Computed values

| compound | space group | system | theory | remark | result |
|---|---|---|---|---|---|
| La2FeMo3C4 | C222 | - | DFT (r2SCAN) | - | cell volume per atom 15 Å³/atom |
| TiZrN2 | R-3m | - | DFT (PBEsol) | - | electrical resistivity at 300 K 15 μΩ-cm |
| Cs5H4F | R-3m | - | hybrid DFT (HSE06) | doubtful | conduction-band effective mass 0.57 m_0 |
| Al2PtHf6 | P-62m | at 4 GPa | OFR2 | - | DOS within ~0.2 eV of EF 0.789 states/eV per atom |
| Sc2Na2SeTe3 | C2 | - | DFT (LDA) | - | directional harmonic mean hole mass ⟨1/mh*⟩⁻¹ 0.807 m_0 |
| AuTa4C2P | P-6m2 | - | DFT (PBEsol) | - | cell volume per atom 14 Å³/atom |
| Mg2PH | R-3m | - | DFT (PBEsol) | - | ΔHf -0.4 eV atom⁻¹ |
| InZnCuTi | Pmmm | - | hybrid DFT (HSE06) | doubtful: it relaxed to a cell whose proportions differ from the given one's by over 8% | bulk modulus 103 GPa |